Calculations on SrLu2O4 (Cmcm) with DFT (r2SCAN) yield an average phonon frequency of the Sr atoms of 149 cm^-1, an average phonon frequency of the Lu atoms of 138 cm^-1 and an average phonon frequency of the O atoms of 391 cm^-1.
Calculations on Cd1 Cu2 S3 Si1 Te1 (Cm) with DFT (r2SCAN) yield a largest linear electro-optic coefficient of 4.96 pm/V, a largest EO figure of merit n³r of 114 pm/V and a maximum electro-optic figure of merit n³r/ε (ε along the field) of 10.7 pm/V.
With DFT (r2SCAN), we obtain for VFeSb (F-43m) an average phonon frequency ⟨ω⟩ of 195 cm^-1, a θ$_{D}$ (from mean phonon frequency) of 374 K, a largest gap in the vibrational density of states (VDOS) of 22 cm^-1, an E$_{ZPE}$ of 36.2 meV per atom and a heat capacity per unit mass at constant volume and 298 K of 0.302 kJ/(kg K).
With r²SCAN+U and HSE06, we obtain for Mg1 O12 P4 V1 (C2/c) a high-frequency dielectric constant of 2.54, an ionic dielectric constant of 2.58, a refractive index of 1.59, a birefringence of 0.018, a reflectance R (hν < E$_{g}$) of 0.052 and an electronic polarizability α$_{e}$ of 17.6 Å³ per formula unit.
Calculations on Ga3 O14 Sb1 Si2 Sr3 (P321) (absolute temperature 600 K) with DFT (r2SCAN) yield a frequency below which phonons contribute 50% of κ$_{L}$ of 61 cm^-1 and a frequency below which phonons contribute 90% of κ$_{L}$ of 344 cm^-1.
With DFT (r2SCAN), we obtain for O6 Sb2 Ti1 Zn1 (P1) (remark: signs depend on the cell's orientation) a second-order nonlinear coefficient d$_{13}$ of -1.05 pm/V, a second-order nonlinear coefficient d$_{12}$ of 1.02 pm/V, a second-order nonlinear coefficient d$_{14}$ of 0.07 pm/V and a second-order nonlinear coefficient d$_{23}$ of -0.06 pm/V.
With r²SCAN + spin-orbit coupling, we obtain for holes in Sr2GeF8 (C2/m) a peak τ-scaled power factor σS²/τ at room temperature of 14 ×10¹⁰ W/(m K² s), a peak τ-scaled power factor σS²/τ at 600 K of 15 ×10¹⁰ W/(m K² s) and a peak τ-scaled power factor σS²/τ at 900 K of 16 ×10¹⁰ W/(m K² s).
Calculations on Gd4 O12 Zr3 (P1) with DFT (r2SCAN) yield an average phonon frequency of the Gd atoms of 143 cm^-1, an average phonon frequency of the Zr atoms of 216 cm^-1 and an average phonon frequency of the O atoms of 412 cm^-1.
Calculations on the Nb 3d core level of Al2 C1 Nb3 (P4$_{1}$32) (reference: niobium, in space group 229) with DFT (r2SCAN) yield a core-level binding energy referenced to the Fermi level of 203.15 eV, a XPS chemical shift of 0.85 eV, an initial-state component of the XPS chemical shift of 0.78 eV and a relaxation contribution to the binding energy shift of 0.07 eV.
With HSE06 + spin-orbit coupling, we obtain for electrons in C6H6CdINO3 (P-1) (remark: The electrons are so heavy that they may hop rather than move in bands, which the calculation assumes) a Seebeck coefficient at 900 K and a carrier concentration of 1e+18 cm⁻³ of -749 uV/K, a Seebeck coefficient at 900 K and a carrier concentration of 1e+19 cm⁻³ of -550 uV/K, a Seebeck coefficient at 900 K and a carrier concentration of 1e+20 cm⁻³ of -351 uV/K and a Seebeck coefficient at 900 K and a carrier concentration of 1e+21 cm⁻³ of -148 uV/K.
With DFT (r2SCAN), we obtain for Br1 Mo1 S1 (F$\bar{4}$3m) an average on-site harmonic force constant for molybdenum of 389 N/m, an average on-site harmonic force constant for sulfur of 226 N/m and an average on-site harmonic force constant for bromine of 90 N/m.
Calculations on As2 Ba2 Ca2 O1 (I4/mmm) with r²SCAN+rVV10 yield a formation energy per atom of -2.00 eV/atom.
With r²SCAN+rVV10, we obtain for In2TeS5 (P1) (remark: without LO-TO splitting) a highest phonon wavenumber at q = 0 (without LO–TO splitting) of 374 cm^-1.
Calculations on valence-band holes in Al1 Cu4 (P2$_{1}$3) with HSE06 + spin-orbit coupling yield a Seebeck coefficient at 900 K and a carrier concentration of 1e+18 cm⁻³ of 3 uV/K, a Seebeck coefficient at 900 K and a carrier concentration of 1e+19 cm⁻³ of 3 uV/K, a Seebeck coefficient at 900 K and a carrier concentration of 1e+20 cm⁻³ of 3 uV/K and a Seebeck coefficient at 900 K and a carrier concentration of 1e+21 cm⁻³ of 4 uV/K.
With DFT (r2SCAN), we obtain for Al1 C1 N1 Si1 (P3m1) (absolute temperature 300 K) a median mean free path of heat-carrying phonons of 460 nm, a median group velocity of heat-carrying phonons of 6.6 km s⁻¹ and a median phonon lifetime (heat-carrying modes) of 61 ps.
Calculations on Ca2 La1 N4 Ta1 (Pmn2$_{1}$) with DFT (r2SCAN) (remark: signs depend on the cell's orientation) yield an electronic contribution to the electro-optic coefficient r33 of -1.67 pm/V, an electronic contribution to the electro-optic coefficient r23 of 0.78 pm/V, an electronic contribution to the electro-optic coefficient r13 of 0.57 pm/V, an electronic contribution to the electro-optic coefficient r42 of 0.72 pm/V and an electronic contribution to the electro-optic coefficient r51 of 0.58 pm/V.